Computed values

According to Stillinger-Weber (force field), cadmium mercury zinc selenide (Cd3HgZn2Se6) (space group P3m1, trigonal) has a Hill shear modulus of 27.17 GPa, a Young's modulus (Voigt–Reuss–Hill average) of 70.42 GPa, an elastic tensor component C11 of 103.6 GPa, an elastic tensor component C12 of 41.55 GPa, an elastic tensor component C13 of 34.28 GPa and an elastic tensor component C33 of 91.83 GPa. According to PET-OMat-S (machine-learned potential), the Sr-Ir-Ni compound Sr2IrNi2 (space group Immm, orthorhombic) has a Hill shear modulus of 29.36 GPa, a Young's modulus (Voigt–Reuss–Hill average) of 75.78 GPa, a Voigt-Reuss-Hill Poisson ratio ν_VRH of 0.291, a longitudinal sound velocity vl (polycrystalline) of 3.614 km s⁻¹, a transverse elastic wave velocity in the polycrystal of 1.963 km s⁻¹ and a Debye temperature from elastic wave velocities of 235.8 K. At the SevenNet-l3i5 (machine-learned potential) level, La2Y2Ge2O (space group I4/mmm, tetragonal) shows a Hill shear modulus of 27.11 GPa, a Young's modulus (Voigt–Reuss–Hill average) of 73.49 GPa, an elastic tensor component C11 of 136.2 GPa, an elastic tensor component C12 of 66.56 GPa, an elastic tensor component C13 of 59.04 GPa and an elastic tensor component C33 of 122.4 GPa. According to PET-OMat-S (machine-learned potential), MnGe4 (space group Im-3m) has a Hill shear modulus of 39.82 GPa, a Young's modulus (Voigt–Reuss–Hill average) of 92.90 GPa, an elastic tensor component C11 of 101.0 GPa, an elastic tensor component C12 of 19.14 GPa, an elastic tensor component C44 of 39.08 GPa and a highest Γ-point phonon frequency of the simulation cell of 291.1 1/cm. At the PET-OMat-S (machine-learned potential) level, OsIn3 (space group P42/mnm) shows a Hill shear modulus of 52.97 GPa, a Young's modulus (Voigt–Reuss–Hill average) of 133.5 GPa, an elastic tensor component C11 of 159.6 GPa, an elastic tensor component C12 of 62.31 GPa, an elastic tensor component C13 of 68.35 GPa and an elastic tensor component C33 of 123.5 GPa. According to PET-OMAD-S (machine-learned potential), the Hf-Nb-Zn compound Hf2NbZn (space group P4/mmm, tetragonal) has a Hill shear modulus of 20.58 GPa, a Young's modulus (Voigt–Reuss–Hill average) of 58.09 GPa, an elastic tensor component C11 of 121.9 GPa, an elastic tensor component C12 of 120.8 GPa, an elastic tensor component C13 of 94.02 GPa and an elastic tensor component C33 of 123.1 GPa. According to PBEsol, Ga3AlPN3 (space group Pm, monoclinic) has a Hill shear modulus of 81.13 GPa, a Young's modulus (Voigt–Reuss–Hill average) of 205.9 GPa, a highest Γ-point phonon frequency of the simulation cell of 625.7 1/cm, an alloy formation enthalpy from the Pm parent compounds Ga3AlP4 and Ga3AlN4 of 171.7 meV/atom, a Voigt-Reuss-Hill Poisson ratio ν_VRH of 0.269 and a HV (empirical estimate) of 12.25 GPa. At the PET-OMAD-S (machine-learned potential) level, Au2SnBi2 (space group P21/m) shows a Hill shear modulus of 6.36 GPa, a Young's modulus (Voigt–Reuss–Hill average) of 18.38 GPa, a Voigt-Reuss-Hill Poisson ratio ν_VRH of 0.445, a longitudinal sound velocity vl (polycrystalline) of 2.309 km s⁻¹, a transverse elastic wave velocity in the polycrystal of 0.727 km s⁻¹ and a Debye temperature from elastic wave velocities of 83.56 K. According to PBEsol, scandium yttrium nitride (Sc5YN6) (space group P2/m, monoclinic) has a Hill shear modulus of 154.9 GPa, a Young's modulus (Voigt–Reuss–Hill average) of 370.3 GPa, a Voigt-Reuss-Hill Poisson ratio ν_VRH of 0.195, a longitudinal sound velocity vl (polycrystalline) of 9.318 km s⁻¹, a transverse elastic wave velocity in the polycrystal of 5.733 km s⁻¹ and a Debye temperature from elastic wave velocities of 830.1 K. At the PBEsol level, NaAg2BiBr3Cl3 (space group P1, triclinic) shows a Hill shear modulus of 5.37 GPa, a Young's modulus (Voigt–Reuss–Hill average) of 14.81 GPa, a highest Γ-point phonon frequency of the simulation cell of 228.4 1/cm, an alloy formation enthalpy from the R3 parent compounds NaAg2BiBr6 and NaAg2BiCl6 of 3.053 meV/atom, a Voigt-Reuss-Hill Poisson ratio ν_VRH of 0.379 and a longitudinal sound velocity vl (polycrystalline) of 2.397 km s⁻¹. At the PET-OMat-S+D3(BJ) (machine-learned potential) level, ordered In0.75Ga0.25P0.5Sb0.5 (space group Cm, monoclinic) shows a Hill shear modulus of 25.85 GPa, a Young's modulus (Voigt–Reuss–Hill average) of 66.67 GPa, a highest Γ-point phonon frequency of the simulation cell of 330.0 1/cm, a Voigt-Reuss-Hill Poisson ratio ν_VRH of 0.289, a HV (empirical estimate) of 3.904 GPa and a longitudinal sound velocity vl (polycrystalline) of 4.085 km s⁻¹. At the MACE-MPA-0+D3(BJ) (machine-learned potential) level, Hf2TiSe4S2 (space group C2/m) shows a Hill shear modulus of 29.46 GPa, a Young's modulus (Voigt–Reuss–Hill average) of 71.90 GPa, a highest Γ-point phonon frequency of the simulation cell of 314.8 1/cm and a Voigt-Reuss-Hill Poisson ratio ν_VRH of 0.220. At the SevenNet-0 (machine-learned potential) level, HfZrCO (space group R3m, rhombohedral) shows a Hill shear modulus of 36.39 GPa, a Young's modulus (Voigt–Reuss–Hill average) of 102.7 GPa, an elastic tensor component C11 of 334.1 GPa, an elastic tensor component C12 of 126.2 GPa, an elastic tensor component C13 of 113.9 GPa and an elastic tensor component C33 of 349.8 GPa. At the PET-OMAD-S (machine-learned potential) level, hafnium niobium aluminum carbide (HfNb2AlC4) (space group Pmmm, orthorhombic) shows a Hill shear modulus of 171.6 GPa, a Young's modulus (Voigt–Reuss–Hill average) of 421.3 GPa, a Voigt-Reuss-Hill Poisson ratio ν_VRH of 0.227, a longitudinal sound velocity vl (polycrystalline) of 7.658 km s⁻¹, a transverse elastic wave velocity in the polycrystal of 4.549 km s⁻¹ and a Debye temperature from elastic wave velocities of 674.4 K. According to PET-OMat-S (machine-learned potential), the Nb-V-Zn compound Nb6VZn (space group I4/mmm, tetragonal) has a Hill shear modulus of 16.76 GPa, a Young's modulus (Voigt–Reuss–Hill average) of 48.54 GPa, an elastic tensor component C11 of 190.4 GPa, an elastic tensor component C12 of 142.5 GPa, an elastic tensor component C13 of 135.4 GPa and an elastic tensor component C33 of 193.4 GPa. At the PBEsol level, CuBS2 (space group I-42d) shows a Hill shear modulus of 67.34 GPa, a Young's modulus (Voigt–Reuss–Hill average) of 171.8 GPa, an elastic tensor component C11 of 191.1 GPa, an elastic tensor component C12 of 98.73 GPa, an elastic tensor component C13 of 97.28 GPa and an elastic tensor component C33 of 180.2 GPa. According to HSE06, scandium indium telluride (ScInTe2) (space group P63/mmc, hexagonal) has a Hill shear modulus of 21.75 GPa, a Young's modulus (Voigt–Reuss–Hill average) of 53.86 GPa, an elastic tensor component C11 of 59.06 GPa, an elastic tensor component C12 of 19.41 GPa, an elastic tensor component C13 of 21.16 GPa and an elastic tensor component C33 of 67.42 GPa. At the MACE-MPA-0 (machine-learned potential) level, ordered In0.4Ga0.6P0.6Sb0.4 (space group R3m, rhombohedral) shows a Hill shear modulus of 22.61 GPa, a Young's modulus (Voigt–Reuss–Hill average) of 59.55 GPa, an elastic tensor component C11 of 86.98 GPa, an elastic tensor component C12 of 36.29 GPa, an elastic tensor component C13 of 34.82 GPa and an elastic tensor component C33 of 103.1 GPa. At the PET-OMAD-S (machine-learned potential) level, ordered AlAs0.8Sb0.2 (space group I-4m2, tetragonal) shows a Hill shear modulus of 33.91 GPa, a Young's modulus (Voigt–Reuss–Hill average) of 86.14 GPa, an elastic tensor component C11 of 112.8 GPa, an elastic tensor component C12 of 26.74 GPa, an elastic tensor component C13 of 47.41 GPa and an elastic tensor component C33 of 93.22 GPa. At the PET-MAD-S 1.6 (machine-learned potential) level, ZrSi2C3 (space group Imm2, orthorhombic) shows a Hill shear modulus of 69.04 GPa, a Young's modulus (Voigt–Reuss–Hill average) of 183.9 GPa, a Voigt-Reuss-Hill Poisson ratio ν_VRH of 0.331, a longitudinal sound velocity vl (polycrystalline) of 8.070 km s⁻¹, a transverse elastic wave velocity in the polycrystal of 4.052 km s⁻¹ and a Debye temperature from elastic wave velocities of 589.8 K. At the LDA level, cesium lithium zinc selenide (CsLiZnSe2) (space group I-4m2, tetragonal) shows a Hill shear modulus of 23.39 GPa, a Young's modulus (Voigt–Reuss–Hill average) of 57.46 GPa, an elastic tensor component C11 of 74.60 GPa, an elastic tensor component C12 of 15.20 GPa and an elastic tensor component C13 of 22.95 GPa. According to PET-MAD-S 1.6 (machine-learned potential), Si4GeSn3 (space group Cmm2) has a Hill shear modulus of 34.90 GPa, a Young's modulus (Voigt–Reuss–Hill average) of 88.27 GPa, a Voigt-Reuss-Hill Poisson ratio ν_VRH of 0.264, a HV (empirical estimate) of 5.271 GPa, a longitudinal sound velocity vl (polycrystalline) of 4.981 km s⁻¹ and a transverse elastic wave velocity in the polycrystal of 2.819 km s⁻¹. According to PBEsol, cesium magnesium beryllium bromide (CsMgBeBr5) (space group P1, triclinic) has a Hill shear modulus of 4.18 GPa, a Young's modulus (Voigt–Reuss–Hill average) of 10.68 GPa, a Voigt-Reuss-Hill Poisson ratio ν_VRH of 0.277, a longitudinal sound velocity vl (polycrystalline) of 1.939 km s⁻¹ and a transverse elastic wave velocity in the polycrystal of 1.078 km s⁻¹. According to rVV10, PNO2F6 (space group C2/m, monoclinic) has a Hill shear modulus of 8.91 GPa, a Young's modulus (Voigt–Reuss–Hill average) of 23.25 GPa and a Voigt-Reuss-Hill Poisson ratio ν_VRH of 0.305. According to PBEsol, Mg4BeSe2Te3 (space group Imm2, orthorhombic) has a Hill shear modulus of 15.69 GPa, a Young's modulus (Voigt–Reuss–Hill average) of 42.12 GPa, a Voigt-Reuss-Hill Poisson ratio ν_VRH of 0.342, a longitudinal sound velocity vl (polycrystalline) of 4.128 km s⁻¹ and a transverse elastic wave velocity in the polycrystal of 2.022 km s⁻¹. At the PBEsol level, CsKRbIrH6 (space group F-43m, cubic) shows a Hill shear modulus of 11.64 GPa, a Young's modulus (Voigt–Reuss–Hill average) of 30.33 GPa, a highest Γ-point phonon frequency of the simulation cell of 2065 1/cm, a Voigt-Reuss-Hill Poisson ratio ν_VRH of 0.303, a longitudinal sound velocity vl (polycrystalline) of 2.973 km s⁻¹ and a transverse elastic wave velocity in the polycrystal of 1.580 km s⁻¹. According to PBEsol, ordered Cd0.5Hg0.5Se0.25S0.25Te0.5 (space group Pm, monoclinic) has a Hill shear modulus of 13.76 GPa, a Young's modulus (Voigt–Reuss–Hill average) of 37.65 GPa, a highest Γ-point phonon frequency of the simulation cell of 248.4 1/cm, an alloy formation enthalpy from the Pm parent compounds CdHgSeTe and CdHgSTe of 4.404 meV/atom, a Voigt-Reuss-Hill Poisson ratio ν_VRH of 0.368 and a longitudinal sound velocity vl (polycrystalline) of 3.115 km s⁻¹. According to MACE-MPA-0 (machine-learned potential), hafnium tin lead oxide (Hf2SnPbO8) (space group C2, monoclinic) (remark: doubtful) has a Hill shear modulus of 38.46 GPa, a Young's modulus (Voigt–Reuss–Hill average) of 107.4 GPa, a highest Γ-point phonon frequency of the simulation cell of 650.5 1/cm, a Voigt-Reuss-Hill Poisson ratio ν_VRH of 0.396, a longitudinal sound velocity vl (polycrystalline) of 4.882 km s⁻¹ and a transverse elastic wave velocity in the polycrystal of 2.027 km s⁻¹. At the PET-OMat-S+D3(BJ) (machine-learned potential) level, SiTeS (space group Ima2, orthorhombic) shows a Hill shear modulus of 8.88 GPa, a Young's modulus (Voigt–Reuss–Hill average) of 22.19 GPa, a highest Γ-point phonon frequency of the simulation cell of 539.8 1/cm and a Voigt-Reuss-Hill Poisson ratio ν_VRH of 0.249. At the PET-OMat-S (machine-learned potential) level, Ga5N4As (space group Imm2, orthorhombic) shows a Hill shear modulus of 81.19 GPa, a Young's modulus (Voigt–Reuss–Hill average) of 201.2 GPa, a Voigt-Reuss-Hill Poisson ratio ν_VRH of 0.239, a HV (empirical estimate) of 12.26 GPa, a longitudinal sound velocity vl (polycrystalline) of 6.349 km s⁻¹ and a transverse elastic wave velocity in the polycrystal of 3.717 km s⁻¹. According to PET-MAD-S 1.6 (machine-learned potential), palladium tin antimonide (PdSnSb2) (space group Cmmm, orthorhombic) has a Hill shear modulus of 19.77 GPa, a Young's modulus (Voigt–Reuss–Hill average) of 54.02 GPa, a Voigt-Reuss-Hill Poisson ratio ν_VRH of 0.366, a longitudinal sound velocity vl (polycrystalline) of 3.455 km s⁻¹, a transverse elastic wave velocity in the polycrystal of 1.587 km s⁻¹ and a Debye temperature from elastic wave velocities of 182.6 K. According to PET-MAD-S 1.6 (machine-learned potential), GaAl3N3P (space group Cm, monoclinic) has a Hill shear modulus of 87.11 GPa, a Young's modulus (Voigt–Reuss–Hill average) of 220.4 GPa, a Voigt-Reuss-Hill Poisson ratio ν_VRH of 0.265, a HV (empirical estimate) of 13.15 GPa, a longitudinal sound velocity vl (polycrystalline) of 8.670 km s⁻¹ and a transverse elastic wave velocity in the polycrystal of 4.904 km s⁻¹.